Relaxed structures from a DFT study of AlI3 adsorbed on Al/Sc-terminated Al3Sc(111) precovered with 2.5 Me-amd per nm²

They can include metastable forms and reference structures, such as a clean host or a free molecule. Learned potentials proposed many of the starting structures, and made any amorphous part.

A slab (Al85C20H45I3N10Sc28), relaxed in rev-vdW-DF2 with the first 56 atoms held:
191
Lattice="15.3199 0 0 -7.66 13.2674 0 0 0 27.5" pbc="T T F"
Sc 0 0 6
Al 7.66 0 6
Al 2.736 0.948 6
Al 10.396 0.948 6
Sc 5.471 1.895 6
Al 13.131 1.895 6
Al 0.547 2.843 6
Al 8.207 2.843 6
Al 3.283 3.791 6
Sc 10.943 3.791 6
Al -1.641 4.738 6
Al 6.019 4.738 6
Sc 1.094 5.686 6
Al 8.754 5.686 6
Al -3.83 6.634 6
Al 3.83 6.634 6
Al -1.094 7.581 6
Sc 6.566 7.581 6
Al 1.641 8.529 6
Al 9.301 8.529 6
Sc -3.283 9.477 6
Al 4.377 9.477 6
Al -0.547 10.424 6
Al 7.113 10.424 6
Al -5.471 11.372 6
Sc 2.189 11.372 6
Al -2.736 12.32 6
Al 4.924 12.32 6
Al 6.019 0.316 8.364
Al 13.678 0.316 8.364
Al 1.094 1.264 8.364
Sc 8.754 1.264 8.364
Al 3.83 2.211 8.364
Al 11.49 2.211 8.364
Sc -1.094 3.159 8.364
Al 6.566 3.159 8.364
Al 1.641 4.107 8.364
Al 9.301 4.107 8.364
Sc 4.377 5.054 8.364
Al 12.037 5.054 8.364
Al -0.547 6.002 8.364
Al 7.113 6.002 8.364
Al 2.189 6.95 8.364
Sc 9.848 6.95 8.364
Al -2.736 7.897 8.364
Al 4.924 7.897 8.364
Sc 0 8.845 8.364
Al 7.66 8.845 8.364
Al -4.924 9.793 8.364
Al 2.736 9.793 8.364
Al -2.189 10.74 8.364
Sc 5.471 10.74 8.364
Al 0.547 11.688 8.364
Al 8.207 11.688 8.364
Sc -4.377 12.636 8.364
Al 3.283 12.636 8.364
Al -0.546 1.563 10.716
Al 9.819 2.546 10.699
Sc 2.182 2.551 10.716
Al 4.948 3.477 10.735
Al 12.577 3.472 10.69
Al 2.761 5.371 10.71
Al 8.178 7.274 10.748
Al -4.363 8.177 10.749
Sc 3.312 8.216 10.735
Al 1.088 10.12 10.696
Sc 8.739 10.091 10.748
Al 3.838 11.07 10.668
Al 6.564 12.027 10.748
Al 1.608 12.961 10.693
Al 4.336 0.617 10.809
Sc 12.011 0.648 10.774
Al 7.113 1.578 10.779
Al -0.031 4.368 10.831
Sc 7.659 4.471 10.795
Al 10.395 5.402 10.753
Sc -2.159 6.326 10.756
Al 5.507 6.341 10.755
Al 0.545 7.295 10.785
Al -1.656 9.167 10.773
Al -3.857 11.039 10.755
Al -6.029 12.967 10.785
Al 6 9.229 10.882
Sc -1.132 11.999 10.998
Al 13.241 1.96 13.019
Al 8.274 2.821 12.975
Al 3.496 3.762 13.038
Al 3.898 6.478 12.97
Al 9.372 8.34 12.973
Al 1.662 8.663 13
Sc 2.2 11.406 12.954
Al 10.3 0.862 13.114
Al 2.699 1.012 13.13
Sc 10.946 3.681 13.063
Al -1.744 4.675 13.127
Sc 1.162 5.676 13.105
Al 11.453 6.495 13.127
Al -5.488 11.379 13.08
Al 4.905 12.225 13.108
Sc 15.288 0.034 13.212
Sc 5.551 1.828 13.191
Al -1.032 7.564 13.246
Al 4.321 9.566 13.209
Al 7.103 10.519 13.225
Al 0.556 2.827 13.292
Sc 6.546 7.666 13.269
Sc -3.275 9.404 13.252
Al -2.929 12.282 13.342
Al 0.065 13.266 13.344
Al 6.075 4.746 13.518
Al -0.481 10.35 13.451
Al 8.786 5.651 13.568
N 0.651 4.196 14.673
N -0.19 6.516 14.671
C -0.57 5.07 14.805
N 4.929 8.641 14.953
N 7.125 9.385 14.964
N 6.758 0.816 15.106
H 2.965 7.906 15.073
H 9.137 9.954 15.134
H 8.432 2.088 15.231
N -2.845 12.798 15.283
H -4.461 8.402 15.447
N -2.662 9.459 15.406
N -0.6 10.489 15.402
Al 5.212 13.26 15.421
N 6.301 4.833 15.51
N 8.548 5.46 15.55
H 1.19 11.585 15.473
H -4.759 11.978 15.473
H 2.236 3.206 15.639
H 4.221 4.722 15.609
H 0.569 8.221 15.628
C 6.06 8.899 15.639
H 10.519 6.124 15.713
I 11.314 2.275 15.847
C 3.8 8.13 15.75
C 8.312 9.644 15.792
C 5.779 0.229 15.859
C 7.756 1.548 15.906
C 1.452 3.945 15.881
C 0.251 7.201 15.892
C -1.35 4.786 16.078
H -2.308 5.332 16.076
C -1.614 9.934 16.081
C 0.549 10.989 16.147
C -3.983 12.409 16.119
H -1.569 3.714 16.158
C 7.439 5.062 16.185
C -3.703 8.769 16.159
C 5.083 4.566 16.273
H 1.959 4.851 16.259
H 4.053 7.196 16.275
H 8.637 8.743 16.334
I 0.05 0.365 16.354
C 9.715 5.774 16.375
H 1.104 6.7 16.383
H 8.386 0.875 16.512
H 3.462 8.895 16.469
H 8.124 10.466 16.504
H 3.232 0.007 16.635
H 7.286 2.297 16.562
H 5.022 3.522 16.634
H -0.562 7.28 16.636
H 1.176 10.182 16.569
H 0.845 3.519 16.698
H -3.321 7.88 16.695
H 10.105 4.894 16.914
H -4.224 9.424 16.883
H -3.708 11.644 16.864
H -0.794 5.08 16.986
H 0.267 11.66 16.976
H 4.968 5.241 17.138
H 9.503 6.568 17.114
C 6.2 8.573 17.103
H 6.889 7.722 17.231
C 5.764 0.449 17.355
I 4.183 11.825 17.385
H 5.37 1.454 17.587
H 5.248 8.325 17.573
H 6.624 9.432 17.64
C -1.516 9.854 17.587
C 7.503 4.842 17.681
H 6.773 0.394 17.779
H 8.408 4.272 17.936
H -0.574 9.371 17.885
H -2.533 12.993 17.869
H -2.344 9.299 18.038
H -1.501 10.863 18.028
H 6.637 4.293 18.061
H 7.566 5.795 18.233

A slab (Al85C20H45I3N10Sc28), relaxed in rev-vdW-DF2 with the first 56 atoms held:
191
Lattice="15.3199 0 0 -7.66 13.2674 0 0 0 32.5" pbc="T T F"
Sc 0 0 6
Al 7.66 0 6
Al 2.736 0.948 6
Al 10.396 0.948 6
Sc 5.471 1.895 6
Al 13.131 1.895 6
Al 0.547 2.843 6
Al 8.207 2.843 6
Al 3.283 3.791 6
Sc 10.943 3.791 6
Al -1.641 4.738 6
Al 6.019 4.738 6
Sc 1.094 5.686 6
Al 8.754 5.686 6
Al -3.83 6.634 6
Al 3.83 6.634 6
Al -1.094 7.581 6
Sc 6.566 7.581 6
Al 1.641 8.529 6
Al 9.301 8.529 6
Sc -3.283 9.477 6
Al 4.377 9.477 6
Al -0.547 10.424 6
Al 7.113 10.424 6
Al -5.471 11.372 6
Sc 2.189 11.372 6
Al -2.736 12.32 6
Al 4.924 12.32 6
Al 6.019 0.316 8.364
Al 13.678 0.316 8.364
Al 1.094 1.264 8.364
Sc 8.754 1.264 8.364
Al 3.83 2.211 8.364
Al 11.49 2.211 8.364
Sc -1.094 3.159 8.364
Al 6.566 3.159 8.364
Al 1.641 4.107 8.364
Al 9.301 4.107 8.364
Sc 4.377 5.054 8.364
Al 12.037 5.054 8.364
Al -0.547 6.002 8.364
Al 7.113 6.002 8.364
Al 2.189 6.95 8.364
Sc 9.848 6.95 8.364
Al -2.736 7.897 8.364
Al 4.924 7.897 8.364
Sc 0 8.845 8.364
Al 7.66 8.845 8.364
Al -4.924 9.793 8.364
Al 2.736 9.793 8.364
Al -2.189 10.74 8.364
Sc 5.471 10.74 8.364
Al 0.547 11.688 8.364
Al 8.207 11.688 8.364
Sc -4.377 12.636 8.364
Al 3.283 12.636 8.364
Al 4.324 0.622 10.712
Al -0.565 1.583 10.694
Al 7.096 1.569 10.692
Al 4.923 3.538 10.712
Al 12.539 3.463 10.716
Al 2.745 5.382 10.723
Sc -2.133 6.321 10.712
Al 8.175 7.271 10.746
Al -4.334 8.203 10.737
Sc 3.327 8.232 10.727
Al -1.639 9.172 10.737
Al 1.089 10.114 10.735
Al 3.798 11.092 10.75
Al 6.555 12.017 10.712
Al 1.593 12.945 10.748
Al -5.988 12.956 10.736
Sc 2.18 2.537 10.757
Al 9.799 2.475 10.829
Al -0.029 4.357 10.834
Sc 7.684 4.435 10.752
Al 10.384 5.427 10.799
Al 5.5 6.313 10.792
Al 0.551 7.318 10.797
Sc 8.748 10.096 10.801
Al -3.858 11.057 10.769
Sc -1.148 12.001 10.843
Sc 12.009 0.611 10.879
Al 6.012 9.228 10.884
Sc 5.425 1.906 12.94
Sc 0.036 0.038 12.979
Al 3.844 6.521 13.039
Al -3.752 6.653 13.036
Al 9.409 8.316 13.022
Al 1.698 8.621 13.013
Al 7.638 0.109 13.119
Al 13.292 1.971 13.052
Al 8.029 2.814 13.103
Al 3.431 3.828 13.065
Al -1.755 4.684 13.09
Sc 1.105 5.686 13.139
Al -0.521 10.264 13.096
Al -5.458 11.478 13.117
Sc 10.848 3.807 13.162
Sc -3.276 9.501 13.248
Al 4.374 9.615 13.194
Sc 2.158 11.43 13.245
Al 2.744 0.972 13.258
Al 10.296 0.967 13.297
Al 6 4.769 13.264
Al -1.073 7.587 13.278
Sc 6.547 7.675 13.252
Al 7.106 10.57 13.274
Al 0.56 2.791 13.373
Al 8.653 5.707 13.378
Al 4.958 12.338 13.493
Al -2.755 12.388 13.491
N 10.38 2.308 14.717
N 0.618 4.215 14.713
N -0.244 6.532 14.707
C 9.155 3.172 14.819
N 9.525 4.623 14.76
C -0.608 5.081 14.793
N 4.936 8.745 14.971
N 7.175 9.393 14.968
H 9.133 10.13 15.212
H 2.877 8.466 15.265
N -3.149 9.942 15.436
N 2.614 11.602 15.419
N -2.608 12.194 15.43
H 5.729 0.904 15.507
H -3.374 7.862 15.534
H 0.551 11.218 15.489
N 4.815 12.313 15.453
C 6.123 8.831 15.61
H 6.697 13.225 15.581
H 12.077 1.551 15.696
H 2.254 3.343 15.714
H 0.309 8.29 15.716
H 10.152 6.347 15.778
C 3.815 8.27 15.801
C 8.393 9.554 15.783
C 0.178 7.218 15.937
H 8.016 1.742 15.975
C 11.128 2.046 15.951
C 8.283 2.81 16.017
H 7.352 3.399 16.013
H -1.768 3.684 15.969
C 1.363 3.948 15.954
C -1.486 4.747 15.995
C 9.843 5.316 16.016
H -2.406 5.353 15.976
H 3.87 7.186 16.004
H 8.852 8.584 16.036
C -2.896 11.069 16.102
C 3.72 11.889 16.107
C 5.312 0.147 16.191
C -3.311 8.719 16.224
C 1.406 11.289 16.184
C 5.992 12.682 16.234
H 1.136 6.843 16.339
H 1.719 4.868 16.448
H 11.372 2.967 16.502
H 4.395 0.574 16.638
H 10.572 1.377 16.636
H 10.668 4.847 16.577
H 6.53 11.808 16.643
H 0.76 3.376 16.683
H 8.964 5.374 16.687
H -0.579 7.132 16.737
H 8.177 10.111 16.71
H 1.47 10.319 16.715
H -4.238 8.715 16.828
H 3.775 8.819 16.755
H -2.456 8.53 16.896
H 1.156 12.078 16.917
H 8.8 2.994 16.977
H -0.973 4.936 16.956
C 6.268 8.291 17.01
H -1.599 13.264 16.987
H 13.41 0.093 17.071
H 5.625 7.418 17.167
H 7.299 7.995 17.226
C -2.908 11.112 17.613
C 3.767 11.755 17.611
H 5.972 9.052 17.755
H -3.425 10.253 18.049
H -1.877 11.118 18.007
H 3.005 11.065 17.989
H 4.747 11.397 17.953
H -3.395 12.026 17.974
H 3.6 12.732 18.097
I 3.248 8.108 20.113
I 5.627 11.371 21.48
Al 4.268 9.344 22.056
I 3.36 9.012 24.349

A slab (Al85C20H45I3N10Sc28), relaxed in rev-vdW-DF2 with the first 56 atoms held:
191
Lattice="15.3199 0 0 -7.66 13.2674 0 0 0 32.5" pbc="T T F"
Sc 0 0 6
Al 7.66 0 6
Al 2.736 0.948 6
Al 10.396 0.948 6
Sc 5.471 1.895 6
Al 13.131 1.895 6
Al 0.547 2.843 6
Al 8.207 2.843 6
Al 3.283 3.791 6
Sc 10.943 3.791 6
Al -1.641 4.738 6
Al 6.019 4.738 6
Sc 1.094 5.686 6
Al 8.754 5.686 6
Al -3.83 6.634 6
Al 3.83 6.634 6
Al -1.094 7.581 6
Sc 6.566 7.581 6
Al 1.641 8.529 6
Al 9.301 8.529 6
Sc -3.283 9.477 6
Al 4.377 9.477 6
Al -0.547 10.424 6
Al 7.113 10.424 6
Al -5.471 11.372 6
Sc 2.189 11.372 6
Al -2.736 12.32 6
Al 4.924 12.32 6
Al 6.019 0.316 8.364
Al 13.678 0.316 8.364
Al 1.094 1.264 8.364
Sc 8.754 1.264 8.364
Al 3.83 2.211 8.364
Al 11.49 2.211 8.364
Sc -1.094 3.159 8.364
Al 6.566 3.159 8.364
Al 1.641 4.107 8.364
Al 9.301 4.107 8.364
Sc 4.377 5.054 8.364
Al 12.037 5.054 8.364
Al -0.547 6.002 8.364
Al 7.113 6.002 8.364
Al 2.189 6.95 8.364
Sc 9.848 6.95 8.364
Al -2.736 7.897 8.364
Al 4.924 7.897 8.364
Sc 0 8.845 8.364
Al 7.66 8.845 8.364
Al -4.924 9.793 8.364
Al 2.736 9.793 8.364
Al -2.189 10.74 8.364
Sc 5.471 10.74 8.364
Al 0.547 11.688 8.364
Al 8.207 11.688 8.364
Sc -4.377 12.636 8.364
Al 3.283 12.636 8.364
Al 4.327 0.62 10.716
Al -0.56 1.584 10.686
Al 7.091 1.575 10.698
Al 4.923 3.527 10.718
Al 12.541 3.466 10.71
Al 2.746 5.379 10.722
Sc -2.138 6.322 10.71
Al -4.34 8.2 10.728
Sc 3.326 8.231 10.732
Al -1.637 9.169 10.725
Al 1.088 10.12 10.72
Al 3.798 11.099 10.737
Al 6.556 12.018 10.708
Al 1.594 12.949 10.743
Al -5.981 12.954 10.731
Sc 2.183 2.533 10.761
Al 9.792 2.477 10.819
Al -0.032 4.355 10.828
Sc 7.673 4.437 10.767
Al 10.375 5.426 10.786
Al 5.495 6.312 10.825
Al 0.549 7.315 10.786
Al 8.158 7.271 10.757
Sc 8.755 10.094 10.793
Al -3.854 11.058 10.767
Sc -1.146 12.002 10.841
Sc 12.011 0.619 10.867
Al 6.022 9.218 10.891
Sc 0.044 0.049 12.964
Sc 5.424 1.895 12.965
Al 13.297 1.979 13.036
Al -3.761 6.645 13.016
Al 9.395 8.309 13.018
Al 1.684 8.633 12.981
Al 7.647 0.111 13.107
Al 8.025 2.816 13.11
Al 3.43 3.817 13.063
Sc 10.843 3.808 13.138
Al -1.758 4.688 13.096
Sc 1.105 5.686 13.124
Al 3.84 6.51 13.058
Al 4.38 9.652 13.127
Al -0.524 10.263 13.079
Al -5.455 11.473 13.119
Sc -3.281 9.472 13.219
Al 7.13 10.587 13.235
Sc 2.16 11.442 13.238
Al 2.75 0.957 13.27
Al 10.307 0.973 13.289
Al -1.065 7.588 13.268
Al 0.565 2.793 13.367
Al 5.974 4.765 13.384
Al 8.642 5.707 13.386
Sc 6.519 7.695 13.354
Al -2.744 12.348 13.483
Al 4.967 12.358 13.467
N 10.41 2.317 14.699
N 0.629 4.221 14.69
N 9.543 4.628 14.731
N -0.229 6.543 14.689
C 9.181 3.178 14.8
C -0.594 5.091 14.783
N 4.922 8.863 14.915
H 2.924 8.212 15.023
N 7.157 9.472 14.955
H 9.219 9.875 15.147
N -3.152 9.81 15.4
N 2.642 11.657 15.392
N -2.531 12.043 15.395
N 4.84 12.371 15.429
H 5.779 0.767 15.494
H -3.429 7.737 15.506
H 0.6 11.161 15.455
H 6.756 13.216 15.487
C 6.037 9.117 15.631
H 12.132 1.64 15.691
H 2.279 3.346 15.671
H 0.375 8.294 15.688
C 3.778 8.38 15.693
H 10.026 6.393 15.764
C 8.362 9.629 15.791
C 11.155 2.08 15.94
C 1.394 3.953 15.921
C 0.229 7.224 15.912
H 8.04 1.747 15.959
C 8.312 2.814 15.999
H 7.382 3.402 16.006
H -1.749 3.71 15.986
C -1.444 4.768 16.006
C 9.948 5.314 15.97
H -2.348 5.394 16.017
C -2.841 10.923 16.067
C 3.735 11.981 16.087
H 4.014 7.416 16.175
C -3.353 8.594 16.191
C 1.436 11.334 16.156
C 6.012 12.799 16.188
C -2.216 13.235 16.175
H 1.183 6.832 16.302
H 8.598 8.697 16.329
H 1.762 4.866 16.414
H 10.928 4.982 16.35
H 11.339 3.007 16.502
H 3.461 9.106 16.455
H 8.25 10.449 16.519
H 10.625 1.38 16.611
H 4.566 0.356 16.714
H 0.805 3.379 16.66
H -0.516 7.154 16.725
H 6.506 11.974 16.727
H 9.202 5.186 16.768
H -4.285 8.618 16.786
H 1.543 10.415 16.763
H 1.127 12.161 16.821
H 13.443 0.332 16.912
H -0.897 4.943 16.95
H -2.51 8.389 16.874
H -1.397 13.074 16.897
H 8.827 2.998 16.959
C 6.07 9.033 17.128
H 6.846 8.337 17.477
H 6.33 10.021 17.541
Al 5.19 5.421 17.595
H 5.127 8.713 17.573
C -2.803 10.937 17.577
C 3.708 11.918 17.595
I 4.633 2.936 17.849
H -1.776 10.75 17.936
H 3.323 10.945 17.938
H -3.446 10.165 18.009
H -3.114 11.907 17.979
H 4.69 12.073 18.048
H 3.025 12.683 17.999
I 7.386 5.895 18.91
I 3.255 6.642 18.891
